Simulation summary

PET-MAD-S 1.6 (machine-learned potential) run on rhombohedral MgZnIn4O8 (R3m) finished: lowest optical phonon at the zone centre (negative if imaginary) = 93.14 cm⁻¹, mean lattice thermal conductivity at 300 K = 14.42 W/(m K), lattice thermal conductivity across the c axis at 300 K = 14.57 W/(m K), lattice thermal conductivity along the c axis at 300 K = 14.13 W/(m K), mean lattice thermal conductivity at 300 K with a single isotope of each element = 14.51 W/(m K)
MACE-MPA-0 (machine-learned potential) run on orthorhombic TaSi2 (Cmcm) finished: lowest optical phonon at the zone centre (negative if imaginary) = 81.71 cm⁻¹
PBEsol run on trigonal CaLa2Te3 (P-3m1) finished: lowest optical phonon at the zone centre (negative if imaginary) = 73.53 cm⁻¹
r2SCAN run on tetragonal CdAs2 (I4_122), uniaxial [110] strain of -2.25%, laterally clamped finished: lowest optical phonon at the zone centre (negative if imaginary) = 50.50 cm⁻¹
PET-MAD-S 1.6 (machine-learned potential) run on MgCd2AsClI2 (Pm), on the lattice of MgZn2AsClI2 finished: lowest optical phonon at the zone centre (negative if imaginary) = 17.45 cm⁻¹
HSE06 run on orthorhombic MoP (Pnma) finished: lowest optical phonon at the zone centre (negative if imaginary) = 171.6 cm⁻¹
PBEsol run on monoclinic RbAgGaF6 (C2) finished: lowest optical phonon at the zone centre (negative if imaginary) = 47.10 cm⁻¹
PBEsol run on LuMoO4Cl (P-1), -1% biaxial strain in the (001) plane finished: lowest optical phonon at the zone centre (negative if imaginary) = 61.00 cm⁻¹, mean electronic relative permittivity = 3.928, long-wavelength refractive index (mean over directions) = 1.982
r2SCAN run on orthorhombic In2GaSb3 (Imm2) finished: lowest optical phonon at the zone centre (negative if imaginary) = 43.42 cm⁻¹, mean lattice thermal conductivity at 300 K = 12.78 W/(m K), mean lattice thermal conductivity at 300 K with a single isotope of each element = 12.87 W/(m K)
PET-MAD-S 1.6 (machine-learned potential) run on monoclinic RbK3N4F2 (Cm), external pressure of 5 GPa finished: lowest optical phonon at the zone centre (negative if imaginary) = 86.50 cm⁻¹
r2SCAN run on tetragonal Ti3RhCo2 (P4/mmm) (remark: doubtful) finished: lowest optical phonon at the zone centre (negative if imaginary) = 116.8 cm⁻¹
LDA run on Cu2P (Fm-3m) finished: lowest optical phonon at the zone centre (negative if imaginary) = 161.7 cm⁻¹
PET-OMat-S (machine-learned potential) run on tetragonal MnFeZn4 (P4/mmm), ε_[100] = -0.8%, uniaxial finished: lowest optical phonon at the zone centre (negative if imaginary) = 64.82 cm⁻¹
PBEsol run on L12 TaRh3 (Pm-3m), -3.6% uniaxial strain along [110] finished: lowest optical phonon at the zone centre (negative if imaginary) = 127.6 cm⁻¹
HSE06 run on hexagonal Ba2PdAuP2 (P-6m2), external pressure of 2 GPa finished: lowest optical phonon at the zone centre (negative if imaginary) = 63.70 cm⁻¹
rVV10 run on trigonal HfZrNbTe6 (P3m1) finished: lowest optical phonon at the zone centre (negative if imaginary) = 20.41 cm⁻¹